Q: What does r2SCAN give for Ti3Mn2Fe [P4/mmm]?
A: The average atomic basin volume of titanium from Bader analysis is 10.3 Å³, the average atomic basin volume of manganese from Bader analysis is 16.9 Å³ and the average atomic basin volume of iron from Bader analysis is 16.8 Å³.

Task: estimate the r2SCAN result for Ba3Rh(BO3)3 [R-3].
Answer: average atomic basin volume of barium from Bader analysis 22.9 Å³, average atomic basin volume of rhodium from Bader analysis 12.3 Å³, average atomic basin volume of boron from Bader analysis 1.5 Å³ and average atomic basin volume of oxygen from Bader analysis 14.0 Å³

Task: estimate the r2SCAN result for C15 YPt2.
Answer: average atomic basin volume of yttrium from Bader analysis 14.7 Å³ and average atomic basin volume of platinum from Bader analysis 20.6 Å³

Task: estimate the r2SCAN result for Th3Sb2N2 [C2/m].
Answer: average atomic basin volume of thorium from Bader analysis 22.1 Å³, average atomic basin volume of antimony from Bader analysis 39.1 Å³ and average atomic basin volume of nitrogen from Bader analysis 14.8 Å³

Task: estimate the r²SCAN+U result for Cs3SrPu2Cl9 [P-3m1].
Answer: average atomic basin volume of cesium from Bader analysis 43.9 Å³, average atomic basin volume of strontium from Bader analysis 18.1 Å³, average atomic basin volume of plutonium from Bader analysis 23.5 Å³ and average atomic basin volume of chlorine from Bader analysis 37.7 Å³

Q: What does r2SCAN give for Nb2Te3 [P21/m]?
A: The average atomic basin volume of niobium from Bader analysis is 16.4 Å³ and the average atomic basin volume of tellurium from Bader analysis is 31.2 Å³.

Task: estimate the r2SCAN result for Hf2ZnN [Cmcm].
Answer: average atomic basin volume of hafnium from Bader analysis 14.5 Å³, average atomic basin volume of zinc from Bader analysis 19.2 Å³ and average atomic basin volume of nitrogen from Bader analysis 11.5 Å³

Q: What does r2SCAN give for PtAuGa [Imm2]?
A: The average atomic basin volume of platinum from Bader analysis is 19.3 Å³, the average atomic basin volume of gold from Bader analysis is 20.6 Å³ and the average atomic basin volume of gallium from Bader analysis is 11.9 Å³.

Q: What does r2SCAN give for VCuSi2 [P4/nmm]?
A: The average atomic basin volume of vanadium from Bader analysis is 10.0 Å³, the average atomic basin volume of copper from Bader analysis is 11.5 Å³ and the average atomic basin volume of silicon from Bader analysis is 14.3 Å³.

Task: estimate the r²SCAN+rVV10 result for Ac2HgO2 [I4/mmm].
Answer: average atomic basin volume of mercury from Bader analysis 42.2 Å³, average atomic basin volume of actinium from Bader analysis 24.9 Å³ and average atomic basin volume of oxygen from Bader analysis 15.1 Å³

Q: What does r2SCAN give for SrAu2Ga2Sn [P-3m1]?
A: The average atomic basin volume of strontium from Bader analysis is 19.4 Å³, the average atomic basin volume of gold from Bader analysis is 27.6 Å³, the average atomic basin volume of gallium from Bader analysis is 19.4 Å³ and the average atomic basin volume of tin from Bader analysis is 22.3 Å³.

Task: estimate the r2SCAN result for Ba3Zn11 [Immm].
Answer: average atomic basin volume of barium from Bader analysis 27.7 Å³ and average atomic basin volume of zinc from Bader analysis 21.4 Å³